| Compound | Space group | Functional | Theoretical band gap [eV] |
|---|---|---|---|
| monoclinic AlNbO4 | C2/m | GW (G0W0@r²SCAN) | 5.93 |
| BaSrGe | Pnma, No. 62 | HSE06 | 0.34 |
| C6H5Cl2NO | P21/c, No. 14 | HSE06 | 3.07 |
| C7H13O8N | P1 | HSE06 | 6.41 |
| La3IrS2 | I4/mmm | HSE06 | 0.00 |
| CaAs | P-62m, No. 189 | GW (G0W0@HSE06) | 0.89 |
| ordered Cd0.5Zn0.5O | R3m, No. 160 | r2SCAN | 0.37 |
| Ba8RhPt2Au | P2/m | r2SCAN | 0.00 |
| Pu(BH4)2 | R-3m, No. 166 | r2SCAN | 0.00 |
| Rb2Pa3UO12 | R-3m, No. 166 | HSE06 | 0.00 |
| ZrCr3 | R-3m, No. 166 | r2SCAN | 0.00 |
| CaYTi2O6 | Pc, No. 7 | HSE06 | 1.23 |